r²SCAN gives a pair made of substitutional Ta on the Zr site and substitutional Al on the Zr site (TaZr–AlZr) in baddeleyite (zirconium dioxide) (q = 0) a Bader charge of one O atom 1.0 Å from the defect center of -1.35 e, a Bader charge of one O atom 1.7 Å from the defect center of -1.25 e, a Bader charge of one O atom 2.4 Å from the defect center of -1.43 e, a Bader charge of one O atom 2.5 Å from the defect center of -1.25 e, a Bader charge of one O atom 2.7 Å from the defect center of -1.43 e and a Bader charge of one O atom 2.9 Å from the defect center of -1.34 e.